We ran PBE on Zr₂Os₃Ir (P6₃/mmc, hexagonal) and found that its G is 97 GPa and its modulus of elasticity in tension is 259 GPa.
When ZrTaP₂ (P6₃/mmc, hexagonal) is calculated with r2SCAN, the G is 109 GPa and the modulus of elasticity in tension is 269 GPa.
When Ti₇C₄O₆ (R-3m, rhombohedral) is calculated with r²SCAN+rVV10, the G is 53 GPa and the modulus of elasticity in tension is 136 GPa.
When Sc₃Ni₄Al₂Si₂ (Immm, orthorhombic) is calculated with PBE, the G is 55 GPa and the modulus of elasticity in tension is 143 GPa.
We ran r2SCAN on YCr₂Si₂C (P4/mmm, tetragonal) and found that its G is 105.5 GPa and its modulus of elasticity in tension is 258 GPa.
We ran r2SCAN on MoReB (Ima2, orthorhombic) and found that its G is 178 GPa and its modulus of elasticity in tension is 457 GPa.
We ran r²SCAN+rVV10 on NbKrIBr₄ (P-1, triclinic) and found that its G is 5 GPa and its modulus of elasticity in tension is 13 GPa.
We ran r2SCAN on CaYbZn₂In₂ (P-3m1, trigonal) and found that its G is 36.4 GPa and its modulus of elasticity in tension is 87 GPa.
When Eu₂PCl (R-3m, rhombohedral) is calculated with r2SCAN, the G is 26.6 GPa and the modulus of elasticity in tension is 64 GPa.
We ran r²SCAN+rVV10 on ScPdAs (F-43m, cubic) and found that its G is 44 GPa and its modulus of elasticity in tension is 117 GPa.
When KGdSe2 (R-3m) is calculated with r2SCAN, the G is 25.1 GPa and the modulus of elasticity in tension is 62 GPa.
When Hf₂NiS (P6₃/mmc, hexagonal) is calculated with r2SCAN, the G is 52 GPa and the modulus of elasticity in tension is 138 GPa.
We ran PBE on HfGa4 (I4/mmm) and found that its G is 41 GPa and its modulus of elasticity in tension is 106 GPa.
We ran r2SCAN on HfOsP (P-62m, hexagonal) and found that its G is 76 GPa and its modulus of elasticity in tension is 207 GPa.
When V₃Rh (Pm-3n, cubic) is calculated with r2SCAN, the G is 115 GPa and the modulus of elasticity in tension is 297 GPa.
When Tm₂Pd₃PtSn₂ (R3m, rhombohedral) is calculated with PBE, the G is 22 GPa and the modulus of elasticity in tension is 62 GPa.